Crystal & Method & Result \\
\hline
S-doped Ru (10$\bar{1}$4) GB (model 2, interstitial site 3) & r²SCAN & ΔE$_{seg}$ per defect -2.83 eV; boundary energy γ 0.28 J/m^2; grain-boundary free volume 0.568 Å; GB resistance-area product (RA) 0.603 fΩ m² \\
atomic oxygen on the Os monolayer supported on Ru(0001) & the mean of r2SCAN and BEEF-vdW & adsorption energy E$_{ads}$ of O at 1/4 monolayer -2.49 eV; ν$_⊥$(O) at 1/4 ML 518 1/cm; ΔE$_{swap}$ of the top two layers with O adsorbed -0.17 eV/atom \\
the reaction of HF with F3Si-OH & CCSD(T) at the basis limit & activation energy E$_a$ 0.856 eV; reaction energy -0.317 eV \\
(HO)$_3$Si-OH undergoing exchange with COF$_2$ & CCSD(T) at the basis limit & activation energy E$_a$ 1.254 eV; reaction energy -0.794 eV \\
oxygen on Os(0001) at +0.5% strain & RPA (GPAW, free layers: 2, layers: 4) & E$_{ads}$(O) from 1/2 to 1 ML -1.56 eV \\
Sn substituting for Si in the film (site 22, 8 Ti and 2 Si neighbors) of the amorphous Ti$_{0.50}$Si$_{0.50}$/Si contact (wide sample 4) & r2SCAN (VASP, relaxed) & bulk-to-site segregation energy 0.53 eV; change in electron Schottky barrier height -0.009 eV; volume expansion caused by the dopant 6.22 Å^3 \\
H hopping along Si¹⁺-Si²⁺-O at a Si(110)/SiO2 interface, model H (entry 51: Si-Si 2.36 Å, Si-O-Si 144°) & PET-MAD (a learned potential) & migration barrier 1.56 eV \\
rhodium (111) surface with adsorbed O from an O$_2$ exposure of 4.9 × 10⁻⁶ Torr·s at 450 K & kinetic Monte Carlo on BEEF-vdW (VASP) & oxygen coverage θ$_O$ 0.35 ML \\
C hopping along NH(for O)-Si⁴⁺-NH(for O) at a Si(001)/SiO2 interface, model A (around 4: Si-O-Si 126° and 162°) at -3.0% strain & HSE06 (VASP, on a learned potential's structure) & migration barrier 2.94 eV \\
substitutional Sb on Si site 7 (2 Ti and 4 Si neighbours) in plane 2 of the a-Ti$_{0.50}$Si$_{0.50}$/Si contact (wide sample 1) & HSE06+SOC & bulk-to-site segregation energy -0.6 eV; change in electron Schottky barrier height -0.081 eV \\
oxygen on Pt(111), after 3 L of O2 at 350 K & BEEF-vdW (VASP) & chemisorption energy of the last oxygen atoms added -0.95 eV; average O adsorption energy -0.95 eV \\
Σ3(110) twist grain boundary in Mo with O substituted at the loose site & r2SCAN (our DFT code, on a learned potential's structure, mesh ang: 32) & ΔE$_{seg}$ per defect -0.81 eV; boundary energy γ 0.0900 J/m^2 \\
a Σ5(310) grain boundary in Cu with S in hole 1 & r2SCAN (our DFT code, on a learned potential's structure, mesh ang: 32) & ΔE$_{seg}$ per defect -0.73 eV \\
Σ13(510) grain boundary in molybdenum modeled in a 2-fold cell containing sulfur at interstitial position 1 and carbon at interstitial position 2 & r²SCAN & grain-boundary free volume 0.548 Å; GB resistance-area product (RA) 0.878 fΩ m² \\
C for Si in the film (site 12, with 8 Ti and 1 Si as neighbours) at a contact of amorphous Ti0.50Si0.50 on Si, sample 18 & r²SCAN & volume expansion caused by the dopant -29.4 Å^3; residual energy following removal of the dopant impurity 0.00026 eV; residual volume change after dopant removal (absolute value) 0.14 Å^3 \\
substitutional B on Si site 4 (3 Ti, 2 Ge and 2 Si neighbors) in the amorphous Ti$_{0.50}$(Si,Ge)0.50 contact layer on Si$_{0.5}$Ge$_{0.5}$ (sample 4) & r2SCAN (VASP, relaxed, cells: 2) & bulk-to-site segregation energy -0.46 eV; change in electron Schottky barrier height 0.008 eV; volume expansion caused by the dopant -0.990 Å^3 \\
Mo/Ag/Au(111) surface (one Mo layer) with adsorbed oxygen & the mean of r2SCAN and BEEF-vdW & adsorption energy E$_{ads}$ of O at 1/4 monolayer -4.82 eV; ΔΦ at 1/4 ML -0.59 eV; ΔE$_{swap}$ of the top two layers with O adsorbed 1.3 eV/atom \\
As jump along Si(0)-Si(2+)-O in model A of the SiO$_2$/Si(111) interface (entry 8, with Si-Si bond length 2.41 Å and Si-O-Si bond angle 130°) & HSE & formation energy referenced to the atom in crystalline Si 1.56 eV; total-energy change for the migration step 1.21 eV; migration barrier 1.54 eV \\
interfacial O-Si⁴⁺-O hop of Ga in Si(110)/SiO$_2$ (model E, site 30, θ(Si-O-Si) = 169° and 150°, q = +1) & r2SCAN (CP2K, relaxed, basis: DZVP, spin orbit: False) & energy of formation relative to the atom in the silicon crystal and an identically charged host 2.43 eV \\
Σ11(113) rhodium grain boundary co-doped with interstitial boron (site 1) and interstitial hydrogen (site 2) & r2SCAN (our DFT code, on a learned potential's structure) & GB resistance-area product (RA) 0.425 fΩ m² \\
insertion BF + H$_3$Ge–OSiH$_3$ → H$_3$Ge–BF–OSiH$_3$ & CCSD(T) at the basis limit & barrier to insertion 22.15 kJ/mol; ΔE$_r$ -293.39 kJ/mol \\
S migration along the Si⁰-Si²⁺-O path at the Si(110)/SiO$_2$ interface (model C, entry 10, Si-Si bond length 2.40 Å, Si-O-Si bond angle 135°) & HSE & formation energy referenced to the atom in crystalline Si -1.26 eV; total-energy change for the migration step 1.70 eV; migration barrier 2.78 eV \\
oxygen on Co(0001), after 100 L of O2 at 250 K & r2SCAN (VASP) & chemisorption energy of the last oxygen atoms added -2.35 eV; average O adsorption energy -2.59 eV \\
P for Si in plane 4 (site 1, with 4 Si as neighbours) at a contact of amorphous Ti0.50Si0.50 on Si, sample 3 & r²SCAN & volume expansion caused by the dopant 2.66 Å^3; residual energy following removal of the dopant impurity 0.0016 eV; residual volume change after dopant removal (absolute value) 0.014 Å^3 \\